With PBEsol on HSE06 geometries, we obtain for Ge on C's site next to a vacancy of C in C (Fd-3m) (charge 0, spin 1, about D3d symmetry) an integrated spin density summed over all C sites of 1.97 electrons and an integrated spin density summed over all Ge sites of 0.03 electrons.
With HSE06, we obtain for a complex of a C antisite on the Si site and vanadium incorporated on the Si sublattice in 4H-silicon carbide (4H polytype, charge 0, spin 1/2, on the quasi-cubic site of Si and the quasi-cubic site of Si, about C1 symmetry) an integrated spin density summed over all C sites of -0.07 electrons, an integrated spin density summed over all Si sites of 0.05 electrons and an integrated spin density summed over all V sites of 1.02 electrons.
With DD-PBE0 on HSE06 geometries, we obtain for a nearest-neighbor C_O–Cl_O pair in monoclinic zirconia (P2_1/c) (charge -2, spin 1/2, on the O site with 4 Zr at a mean 2.21 Å and the O site with 3 Zr at a mean 2.09 Å, about C1 symmetry) an integrated spin density summed over all C sites of 0.00 electrons, an integrated spin density summed over all Cl sites of 0.01 electrons, an integrated spin density summed over all O sites of 0.28 electrons and an integrated spin density summed over all Zr sites of 0.70 electrons.